We ran r2SCAN on β-AlH3 and found that its single-axis rms displacement u_rms (Al, 298 K) is 0.090 Å and its single-axis rms displacement u_rms (H, 298 K) is 0.157 Å. When C15b CaMgNi4 is calculated with r2SCAN, the single-axis rms displacement u_rms (Ca, 298 K) is 0.082 Å, the single-axis rms displacement u_rms (Mg, 298 K) is 0.096 Å and the single-axis rms displacement u_rms (Ni, 298 K) is 0.079 Å. When BaYF5 in C2/c, No. 15 is calculated with r2SCAN, the single-axis rms displacement u_rms (Ba, 298 K) is 0.091 Å, the single-axis rms displacement u_rms (Y, 298 K) is 0.076 Å and the single-axis rms displacement u_rms (F, 298 K) is 0.110 Å. When RhSeF in C2/m, No. 12 is calculated with r2SCAN+rVV10, the single-axis rms displacement u_rms (Rh, 298 K) is 0.086 Å, the single-axis rms displacement u_rms (Se, 298 K) is 0.090 Å and the single-axis rms displacement u_rms (F, 298 K) is 0.107 Å. We ran r2SCAN on LiSmO2 in P21/c and found that its single-axis rms displacement u_rms (Li, 298 K) is 0.120 Å, its single-axis rms displacement u_rms (Sm, 298 K) is 0.063 Å and its single-axis rms displacement u_rms (O, 298 K) is 0.077 Å. When Zn4B6O12Se in I-43m, No. 217 is calculated with r2SCAN, the single-axis rms displacement u_rms (Zn, 298 K) is 0.074 Å, the single-axis rms displacement u_rms (B, 298 K) is 0.061 Å, the single-axis rms displacement u_rms (O, 298 K) is 0.068 Å and the single-axis rms displacement u_rms (Se, 298 K) is 0.076 Å. When DyVO4 in I41/a is calculated with r2SCAN, the single-axis rms displacement u_rms (Dy, 298 K) is 0.065 Å, the single-axis rms displacement u_rms (V, 298 K) is 0.062 Å and the single-axis rms displacement u_rms (O, 298 K) is 0.082 Å. We ran r2SCAN+U on SnVO(PO4) in P-1, No. 2 and found that its single-axis rms displacement u_rms (Sn, 298 K) is 0.101 Å, its single-axis rms displacement u_rms (V, 298 K) is 0.070 Å, its single-axis rms displacement u_rms (P, 298 K) is 0.068 Å and its single-axis rms displacement u_rms (O, 298 K) is 0.091 Å. When HfZr3O8 in I-42m, No. 121 is calculated with r2SCAN, the single-axis rms displacement u_rms (Hf, 298 K) is 0.067 Å, the single-axis rms displacement u_rms (Zr, 298 K) is 0.066 Å and the single-axis rms displacement u_rms (O, 298 K) is 0.082 Å. When SrMnPtO6 in P312, No. 149 is calculated with r2SCAN, the single-axis rms displacement u_rms (Sr, 298 K) is 0.092 Å, the single-axis rms displacement u_rms (Mn, 298 K) is 0.074 Å, the single-axis rms displacement u_rms (Pt, 298 K) is 0.068 Å and the single-axis rms displacement u_rms (O, 298 K) is 0.094 Å. We ran r2SCAN on Y2S3 in Pnma and found that its single-axis rms displacement u_rms (Y, 298 K) is 0.080 Å and its single-axis rms displacement u_rms (S, 298 K) is 0.083 Å. We ran r2SCAN on SrAgTeF in P4/nmm, No. 129 and found that its single-axis rms displacement u_rms (Ag, 298 K) is 0.151 Å, its single-axis rms displacement u_rms (Sr, 298 K) is 0.106 Å, its single-axis rms displacement u_rms (Te, 298 K) is 0.107 Å and its single-axis rms displacement u_rms (F, 298 K) is 0.112 Å. When Ti2Ni2Sn in P4_2/mnm, No. 136 is calculated with r2SCAN, the single-axis rms displacement u_rms (Ti, 298 K) is 0.073 Å, the single-axis rms displacement u_rms (Ni, 298 K) is 0.072 Å and the single-axis rms displacement u_rms (Sn, 298 K) is 0.069 Å. When AgNiInF6 in P-31c, No. 163 is calculated with r2SCAN+U, the single-axis rms displacement u_rms (Ag, 298 K) is 0.129 Å, the single-axis rms displacement u_rms (Ni, 298 K) is 0.114 Å, the single-axis rms displacement u_rms (In, 298 K) is 0.116 Å and the single-axis rms displacement u_rms (F, 298 K) is 0.144 Å. We ran r2SCAN on Mo4Co2C in Fd-3m, No. 227 and found that its single-axis rms displacement u_rms (Mo, 298 K) is 0.060 Å, its single-axis rms displacement u_rms (Co, 298 K) is 0.064 Å and its single-axis rms displacement u_rms (C, 298 K) is 0.064 Å. We ran r2SCAN on RbO2H2F in P-42_1m, No. 113 and found that its single-axis rms displacement u_rms (Rb, 298 K) is 0.162 Å, its single-axis rms displacement u_rms (O, 298 K) is 0.188 Å, its single-axis rms displacement u_rms (H, 298 K) is 0.195 Å and its single-axis rms displacement u_rms (F, 298 K) is 0.180 Å. We ran r2SCAN+U on CoRhAsO6 in P-31c, No. 163 and found that its single-axis rms displacement u_rms (Co, 298 K) is 0.069 Å, its single-axis rms displacement u_rms (Rh, 298 K) is 0.052 Å, its single-axis rms displacement u_rms (As, 298 K) is 0.057 Å and its single-axis rms displacement u_rms (O, 298 K) is 0.069 Å. When CoScTe in F-43m, No. 216 is calculated with r2SCAN, the single-axis rms displacement u_rms (Co, 298 K) is 0.070 Å, the single-axis rms displacement u_rms (Sc, 298 K) is 0.070 Å and the single-axis rms displacement u_rms (Te, 298 K) is 0.063 Å. When NiGa2TeO6 in C2/c, No. 15 is calculated with r2SCAN+U, the single-axis rms displacement u_rms (Ni, 298 K) is 0.074 Å, the single-axis rms displacement u_rms (Ga, 298 K) is 0.073 Å, the single-axis rms displacement u_rms (Te, 298 K) is 0.069 Å and the single-axis rms displacement u_rms (O, 298 K) is 0.087 Å. When Ba3YIrO6 in R-3c, No. 167 is calculated with r2SCAN, the single-axis rms displacement u_rms (Ba, 298 K) is 0.079 Å, the single-axis rms displacement u_rms (Y, 298 K) is 0.065 Å, the single-axis rms displacement u_rms (Ir, 298 K) is 0.059 Å and the single-axis rms displacement u_rms (O, 298 K) is 0.085 Å. When AgVP2S6 in P2/c is calculated with r2SCAN+rVV10, the single-axis rms displacement u_rms (Ag, 298 K) is 0.219 Å, the single-axis rms displacement u_rms (V, 298 K) is 0.109 Å, the single-axis rms displacement u_rms (P, 298 K) is 0.105 Å and the single-axis rms displacement u_rms (S, 298 K) is 0.124 Å. When K2Na(NH2)3 in P4_2/m, No. 84 is calculated with r2SCAN, the single-axis rms displacement u_rms (K, 298 K) is 0.167 Å, the single-axis rms displacement u_rms (Na, 298 K) is 0.152 Å, the single-axis rms displacement u_rms (N, 298 K) is 0.166 Å and the single-axis rms displacement u_rms (H, 298 K) is 0.249 Å. We ran r2SCAN+rVV10 on YInSeS in R3m, No. 160 and found that its single-axis rms displacement u_rms (Y, 298 K) is 0.110 Å, its single-axis rms displacement u_rms (In, 298 K) is 0.186 Å, its single-axis rms displacement u_rms (Se, 298 K) is 0.112 Å and its single-axis rms displacement u_rms (S, 298 K) is 0.111 Å. When KLiHfF6 in P-31c, No. 163 is calculated with r2SCAN, the single-axis rms displacement u_rms (K, 298 K) is 0.156 Å, the single-axis rms displacement u_rms (Li, 298 K) is 0.166 Å, the single-axis rms displacement u_rms (Hf, 298 K) is 0.130 Å and the single-axis rms displacement u_rms (F, 298 K) is 0.169 Å. We ran r2SCAN+rVV10 on Ca6S5 in C2/m, No. 12 and found that its single-axis rms displacement u_rms (Ca, 298 K) is 0.094 Å and its single-axis rms displacement u_rms (S, 298 K) is 0.089 Å. When Sr3Ga2As4 in C2/c, No. 15 is calculated with r2SCAN+rVV10, the single-axis rms displacement u_rms (Sr, 298 K) is 0.110 Å, the single-axis rms displacement u_rms (Ga, 298 K) is 0.096 Å and the single-axis rms displacement u_rms (As, 298 K) is 0.095 Å. When La2Mo3O12 in C2/c is calculated with r2SCAN, the single-axis rms displacement u_rms (La, 298 K) is 0.084 Å, the single-axis rms displacement u_rms (Mo, 298 K) is 0.093 Å and the single-axis rms displacement u_rms (O, 298 K) is 0.117 Å. When zinc-blende CdTe in F-43m is calculated with r2SCAN+rVV10, the single-axis rms displacement u_rms (Cd, 298 K) is 0.158 Å and the single-axis rms displacement u_rms (Te, 298 K) is 0.136 Å. We ran r2SCAN on CaCrTeO6 in P-31c, No. 163 and found that its single-axis rms displacement u_rms (Ca, 298 K) is 0.085 Å, its single-axis rms displacement u_rms (Cr, 298 K) is 0.069 Å, its single-axis rms displacement u_rms (Te, 298 K) is 0.065 Å and its single-axis rms displacement u_rms (O, 298 K) is 0.084 Å. When BaCaAg2As2 in P-3m1, No. 164 is calculated with r2SCAN+rVV10, the single-axis rms displacement u_rms (Ba, 298 K) is 0.100 Å, the single-axis rms displacement u_rms (Ca, 298 K) is 0.109 Å, the single-axis rms displacement u_rms (Ag, 298 K) is 0.119 Å and the single-axis rms displacement u_rms (As, 298 K) is 0.104 Å. We ran r2SCAN on LiBaZr2F11 in I4/m, No. 87 and found that its single-axis rms displacement u_rms (Li, 298 K) is 0.129 Å, its single-axis rms displacement u_rms (Ba, 298 K) is 0.101 Å, its single-axis rms displacement u_rms (Zr, 298 K) is 0.074 Å and its single-axis rms displacement u_rms (F, 298 K) is 0.109 Å. We ran r2SCAN on LaCO in C2/m, No. 12 and found that its single-axis rms displacement u_rms (La, 298 K) is 0.076 Å, its single-axis rms displacement u_rms (C, 298 K) is 0.112 Å and its single-axis rms displacement u_rms (O, 298 K) is 0.091 Å.